DFT results

- 4H-SiC, Li_Si, 2a site, CN = 4 (C), d_avg = 1.88 Å: DD-RSH-CAM (remark: a charge may not be stable) triple acceptor level (-2/-3) above E_v 2.23 eV, triple acceptor level (-2/-3) below E_c 1.11 eV
- amorphous indium gallium zinc oxide with an atomic ratio of In:Ga:Zn = 5:1:6, Zn atom (bonded to 4 O and 1 H; to 5 O without the defect; 1.90 Å from the defect) at an O vacancy holding one H (charge +1; as H on metal; the missing O was bonded to 2 In and 2 Zn; nearest metals Zn at 2.0 Å, In at 2.3 Å, Zn at 2.4 Å, In at 2.5 Å and Zn at 2.9 Å): r2SCAN (remark: such values missed their lab check; a learned potential made the glass) C_Q(⁶⁷Zn) 21.3 MHz, η_Q 0.48
- gallium zinc oxide (amorphous, 1 Ga per 2 Zn), O atom (bonded to 1 Ga and 3 Zn; 3.43 Å from the defect) at an O vacancy (charge 0; the missing O was bonded to 1 Ga and 2 Zn; nearest metals Ga at 1.5 Å, Zn at 1.6 Å, Zn at 2.0 Å, Ga at 3.1 Å and Zn at 3.6 Å): HSE06 on r²SCAN geometries (remark: such values missed their lab check; a learned potential made the glass) C_Q (e²qQ/h) of ¹⁷O -1.86 MHz
- Si0.5Ge0.5(100)-(2×1), with one H on each dimer atom, after replacing 6.5 H per nm² by F, removal of one surface atom as SiF4(g), 1.23 nm² cell: RPBE//r²SCAN+rVV10 (remark: not checked against measurements; a rebuilt layer, which a real surface needn't reach; an upper bound; one random arrangement of the alloy) removal energy at the easiest site found, with any ligands taken from the surface 0.78 eV
- clean tungsten (110) surface, reaction acetone → C3H5O* + H* (by C-H scission), 1.13 nm² surface unit cell: rev-vdW-DF2//r²SCAN+rVV10 (remark: r2SCAN+rVV10 missed its lab check on barriers) saddle-point energy relative to the isolated reactants -1.47 eV
- sixth transition state in the aqueous cleavage of the Si-N bond of Si(NH2)3-NHSi(CH3)3 (a cluster model of SiCN) by H3PO4, 3 further explicit waters, etchant at 1 mol/L, associative path; at this point: Si-O forms: ωB97M-V/SMD//B3LYP-D4 Si(central)–N(leaving) Wiberg index 0.81, IAO-derived charge of the silicon center 1.77 e, q_IAO(leaving N) -1.18 e, Wiberg index for the partially formed Si-O bond 0.06
- RuFCl2 + F channel of gas-phase RuF2Cl2 dissociation: CCSD(T)//ωB97X-D3(BJ) (remark: not checked against measurements; some of this molecule's thresholds have a large triples correction; a ground state's spin is unsure) bond dissociation energy at 0 K 3.10 eV
- Mn substituting for Cu at the (101)[010] symmetric tilt grain boundary in θ-CuAl2, with 1.08 solute atoms per square nanometre: LDA + Landauer transport (remark: the same calculation in r2SCAN missed its lab check on pure metals' clean boundaries; a lower structure of the clean boundary exists; the solute hardly binds there; the solute's site lies off the boundary plane; what a magnetic solute adds depends strongly on the functional; the functionals differ on the solute's moment; may not be converged) excess specific resistance relative to the clean boundary 0.131 fΩ m², areal resistance 0.758 fΩ m², ⟨R⟩, average electron reflection probability 43.8 %, areal Landauer conductance 0.5772 ×10¹⁵ S/m²
- β-Si3N4(0001) with surface group densities of 6.0 nm⁻² for NH2 and 6.0 nm⁻² for NH, etch step (*N)2(*NH)SiH + H2O(g) → (*N)2SiH(OH)···*NH2 (H2O adding across the Si-N back bond (to *NH)), 1.50 nm² supercell: r²SCAN+rVV10 (remark: charges from the smooth valence density) sum of the Bader charges of the atoms from the gas phase at the TS -0.17 e, overall Bader (AIM) charge on the atoms of gas-phase origin with the products adsorbed on the surface -0.33 e
- fragmentation of adsorbed Si2H6 into adsorbed SiH3SiH2 and one hydrogen adatom on the Si-terminated (111) face of C54 TiSi2 precovered with bromine at an areal density of 8.8 atoms/nm², 1.36 nm² surface supercell: harmonic transition-state theory on r²SCAN+rVV10//rev-vdW-DF2 (remark: the same calculation in rev-vdW-DF2 missed its lab check on clean surfaces' barriers; the layer has a lower arrangement that the search missed; the surface itself rearranges; the search may have missed a lower arrangement of the layer; may include a further rebuilding of the surface; the layer is metastable) base-10 logarithm of the reaction probability per incident gas molecule at 300 °C, if not blocked by the layer -15.1
- gaseous Al(OEt)3, name: triethoxoaluminium: PBE0-D3(BJ)//ωB97X-D3(BJ) (remark: not checked against measurements) VIE 9.52 eV, adiabatic ionisation energy 9.08 eV, electron affinity (adiabatic) 0.26 eV, vertical detachment energy of the anion 1.39 eV
- the reaction Ru(C2H4)Cl(CO)3* → RuCl(CO)3* + C2H4* on Ru(0001): rev-vdW-DF2 (remark: this method missed its lab check; a ligand is bound by another atom than usual; only an estimate, as no saddle converged) E_a from the adsorbed reactant 0.88 eV
- Mo(acac)2(ad) + H(ad) → Mo(acac)(ad) + acacH(ad) on the (110) face of molybdenum, Hacac: acetylacetone (enol), acac: acetylacetonate: RPBE//rev-vdW-DF2 (remark: this method puts whole depositions too far uphill) Δ_rE for separately adsorbed species 0.92 eV
- gas-phase ion-pair dissociation e⁻ + SiF3Cl → SiF2Cl⁺ + F⁻ + e⁻: ωB97M-V//ωB97X-D3(BJ) (remark: not checked against measurements) minimum energy thermochemically required for the reaction at 0 K 12.02 eV
- anatase cell of 8 TiO2 units with 1 Ga and 1 P occupying Ti positions, lowest in energy of the arrangements tried, relaxed to σ_ij = 0, P1 space group, ideal anatase frame with a ≤ b, one domain, fixed-strain response at 0 K: LDA (remark: the same calculation in r2SCAN+rVV10 missed its lab check) average static permittivity ⟨ε_s⟩ 28.8, ε_s along a 37.9, b-axis static dielectric constant 31.5, static permittivity parallel to the c axis 17.0
- O-vacancy complex with 2 N in place of 2 neighboring O, near the interface between amorphous HfO2 and the amorphous In2O3 beneath it, 2.4 Å into the a-In2O3 from interface 1: HISS (remark: one site in one model; shallow levels aren't counted; a nearby site is lower; a lower state of another sort isn't counted; includes a wider rearrangement of the stack) most stable defect charge state with the Fermi energy at the amorphous In2O3 valence-band edge 4 e, most stable charge state when E_F lies at the CBM of a-In2O3 0.00 e